Simulation summary

DFT (r2SCAN) predicts that a-InGaZnO4 with interstitial H (charge -1, with H bonded to In at 1.89 Å, In at 1.90 Å, and 2.68 Å from the nearest O) (remark: a learned potential made the glass; this method's wavenumbers just missed their lab check) has a highest hydrogen mode frequency, harmonic of 1590 cm-1 and a Bader atomic charge of H of -0.47 e. r2SCAN on HSE06 geometries predicts that a substitutional gallium atom adjacent to a substitutional tin atom in Si (silicon) (charge 0, spin 1/2, about C3v symmetry, nucleus: Sn with 3 Si at 2.53 Å and 1 Ga at 2.66 Å, part of the defect and with the most spin) (remark: probably depends on the cell's size) has a net spin within the atom's Voronoi cell of 0.150 electrons. optB88-vdW//rev-vdW-DF2 gives Rh(acac) adsorbed on Rh(211) (acac: acetylacetonate) (remark: the same calculation in rev-vdW-DF2 missed its lab check) a formation energy w.r.t. Rh(s) + CH4(g) + H2O(g) + H2(g) of 3.81 eV. hybrid DFT (HSE06) gives amorphous indium zinc oxide (In:Zn = 2:1) with self-trapped holes forming a peroxide defect of charge +2 (on atoms within a few Å of an O site at the top of the valence band, originally bonded to Zn at 1.98 Å, Zn at 1.98 Å, In at 2.09 Å, In at 2.21 Å) (remark: a learned potential made the glass; not checked against measurements, and a related check on crystals missed; one site in one model) a (2+/0) charge transition level below the CBM of 1.20 eV and a (2+/0) charge transition level above the VBM of 0.61 eV. DFT (r2SCAN) predicts that P42/mnm SnO2 with [Ti_Sn] = 1.7×10²¹ cm⁻³ (6.25% of Sn sites) (periodic array of neutral dopants, at the undoped r2SCAN lattice, no spin-orbit coupling) (remark: not checked against measurements) has a mean energy of the third-lowest Ti d level in the conduction band (above the valence band edge) of 5.27 eV, a bottom of the third-lowest Ti d level in the conduction band (above the valence band edge) of 4.78 eV, a top of the third-lowest Ti d level in the conduction band (above the valence band edge) of 5.92 eV, a filling of the third-lowest Ti d level in the conduction band of 0.0 % and a share on Ti of the third-lowest Ti d level in the conduction band of 39 %. DFT (PBEsol) predicts that Sb_6 on clean β-Mo2N(001) (lowest form found, unreacted with the surface) (remark: the same calculation in r2SCAN+rVV10 missed its lab check) has a cluster binding energy per atom vs. separated adatoms on the surface (positive = bound) of -0.49 eV, an average binding energy per atom of the supported cluster, free-atom reference (positive = bound) of 4.43 eV, a fragmentation energy into adsorbed clusters of 4 and 2 atoms of 0.89 eV and a fragmentation energy into adsorbed clusters of 3 and 3 atoms of 0.72 eV. PBEsol on rescaled r2SCAN geometries gives a free-standing 0.81 nm diameter [10-10] nanowire of MoP (P-6m2) (20 atoms per repeat, as Mo10P10) (remark: this method missed its lab check on elements' work functions; partly reconstructed from the ideal cut; counted from a Fermi level inside its gap) a work function of 4.58 eV. B2GP-PLYP-D3(BJ)//ωB97X-D3(BJ) predicts that the gas-phase ion-pair formation e⁻ + Mg(NEt2)(OH) → Mg(NEt2)⁺ (rearranged) + OH⁻ + e⁻ (remark: not checked against measurements) has a thermochemical threshold at 0 K of 9.54 eV.